compound, symmetry, case, theory, result, lab value
alumotantite (TaAlO4), -, -1% uniaxial strain along [010], HSE06@PBE, computed VBM–CBM gap 5.28 eV, -
B2NP, R3m, -2% biaxial strain in the (0001) plane, DFT (LDA), lowest zone-centre optic mode frequency (negative when imaginary) 294.4 1/cm, -
ordered Ta2.5Nb2.5N6, "P321, No. 150", -, DFT-PBEsol, E_f -1.30 eV per atom, -
γ-Ca2SiO4, -, -, SevenNet-0 (machine-learned potential), E_f -3.12 eV per atom, "formation enthalpy = -539 kcal/mol (γ, single crystal, 298 K)"